Calculated properties

C54 TiSi2 (Fddd), -3% uniaxial strain along [001] by PET-OMAD-S (machine-learned potential) => energy relative to the unstrained cell 15.28 meV/atom, uniaxial stress, positive in tension -12.32 GPa
tetragonal SnZrSr$_2$O$_6$ (I4/m), biaxially strained by +1.5% in the (001) plane by DFT-r2SCAN => energy relative to the unstrained cell 5.161 meV/atom, mean in-plane stress, positive in tension 4.229 GPa
orthorhombic Pd$_5$Pt$_3$ (Cmm2), biaxially strained by +2% in the (001) plane by EAM (force field) => energy relative to the unstrained cell 11.32 meV/atom, mean in-plane stress, positive in tension 5.973 GPa
trigonal Cu$_2$NiCo (P3m1), biaxially strained by -2.4% in the (0001) plane by EAM (force field) => energy relative to the unstrained cell 15.14 meV/atom, mean in-plane stress, positive in tension -9.362 GPa
monoclinic Ga$_2$PAs (Pm), biaxially strained by +1.2% in the (010) plane by SevenNet-l3i5 (machine-learned potential) => energy relative to the unstrained cell 2.560 meV/atom, mean in-plane stress, positive in tension 1.533 GPa
AlB2N3 (P63mc), +1% biaxial strain in the (0001) plane by DFT (LDA) => energy relative to the unstrained cell 3.021 meV/atom, mean in-plane stress, positive in tension 6.883 GPa
Sn2Si4C3Ge3 (Cm), -2.4% biaxial strain in the (010) plane by PET-OMat-S (machine-learned potential) => energy relative to the unstrained cell 12.30 meV/atom, mean in-plane stress, positive in tension -5.042 GPa
cubic TiO$_2$ (Fd$\bar{3}$m), uniaxial strain ε = -2.4% along [001] by DFT-PBE => energy relative to the unstrained cell 1.576 meV/atom, uniaxial stress, positive in tension -0.789 GPa
trigonal AlGa$_2$P$_3$ (P3m1), biaxially strained by -1.2% in the (0001) plane by PBE+D4 => energy relative to the unstrained cell 3.658 meV/atom, mean in-plane stress, positive in tension -2.467 GPa
monoclinic AlGaO$_3$ (Cm), biaxially strained by +1.5% in the (001) plane by SevenNet-l3i5 (machine-learned potential) => energy relative to the unstrained cell 4.968 meV/atom, mean in-plane stress, positive in tension 5.096 GPa
B2 MnNi (Pm-3m), +1.2% biaxial strain in the (110) plane by PET-OMat-S (machine-learned potential) (remark: not the ground state) => energy relative to the unstrained cell 2.935 meV/atom, mean in-plane stress, positive in tension 3.115 GPa
Ba3Al2TiO8 (Cm), +1% biaxial strain in the (001) plane by DFT-PBEsol => energy relative to the unstrained cell 1.207 meV/atom, mean in-plane stress, positive in tension 1.437 GPa
In5PSb4 (R3m), +4.5% shear strain between [0001] and [1-100] by PET-OMat-S (machine-learned potential) => energy relative to the unstrained cell 3.325 meV/atom, shear stress 0.711 GPa
GaAlB2N4 (Cm), +3% uniaxial strain along [001], other dimensions held by MACE-MPA-0 (machine-learned potential) => energy relative to the unstrained cell 10.38 meV/atom, uniaxial stress, positive in tension 13.03 GPa
2H-SiC, biaxially strained by +2% in the (0001) plane by DFT-PBE => energy relative to the unstrained cell 14.32 meV/atom, mean in-plane stress, positive in tension 10.75 GPa
monoclinic ZrHfSr$_2$O$_6$ (P2$_1$/c), biaxially strained by +2.4% in the (001) plane by DFT-PBE => energy relative to the unstrained cell 13.33 meV/atom, mean in-plane stress, positive in tension 6.330 GPa
orthorhombic NiFeMn (Imm2), biaxially strained by +1.2% in the (001) plane by MEAM (force field) => energy relative to the unstrained cell 2.627 meV/atom, mean in-plane stress, positive in tension 2.964 GPa
orthorhombic AgNiY$_2$Mg (Cmmm), under biaxial strain of +4.5% in the (100) plane, other dimensions fixed by BLYP => energy relative to the unstrained cell 36.73 meV/atom, mean in-plane stress, positive in tension 5.027 GPa
trigonal GaFe$_2$InO$_6$ (P$\bar{3}$m1), biaxially strained by +0.75% in the (10$\bar{1}$0) plane by MACE-MPA-0 (machine-learned potential) => energy relative to the unstrained cell 0.680 meV/atom, mean in-plane stress, positive in tension 1.237 GPa
orthorhombic Ge$_2$N$_2$O (Cmc2$_1$), under biaxial strain of +1% in the (001) plane, other dimensions fixed by PET-MAD-S 1.6 (machine-learned potential) => energy relative to the unstrained cell 1.731 meV/atom, mean in-plane stress, positive in tension 1.937 GPa
monoclinic Zr$_2$Hf$_3$N$_5$ (C2/m), uniaxial strain ε = -2.4% along [001] by LAK (remark: doubtful: it includes the strain energy of another functional's geometry) => energy relative to the unstrained cell 13.69 meV/atom
WTaS$_4$, 2D sheet, under an in-plane biaxial strain of +2.4% by PET-OMat-S (machine-learned potential) => energy relative to the unstrained cell 17.38 meV/atom, mean in-plane stress, positive in tension 3.531 N/m
monoclinic Si$_6$GeSn$_5$ (Cm), shear strain of +6.75% between the [010] and [001] directions by PET-OMat-S (machine-learned potential) => energy relative to the unstrained cell 9.552 meV/atom, shear stress 1.600 GPa
rock-salt ScN, biaxially strained by -2.25% in the (001) plane by DFT-PBE => energy relative to the unstrained cell 18.15 meV/atom, mean in-plane stress, positive in tension -11.54 GPa